HSE06+D3 run on Ga2CuLiTe4 (I-4) finished: calculated Eg = 1.94 eV
HSE06 run on IrTi2Pb27O33 (P1) finished: calculated Eg = 1.34 eV
the study of a defect in HSE06 (with r²SCAN+rVV10's lattice and size correction) run on As2Te2S (R-3m), substitutional Cr impurity at the As site (Cr_As) finished: acceptor transition level of the defect above the valence band maximum (HSE06) = 0.97 eV, deepest defect level from the nearest band edge (HSE06) = 0.03 eV
r2SCAN run on BeCd4Se5 (I-4) finished: rigidity modulus = 20 GPa, Young's modulus of elasticity = 54 GPa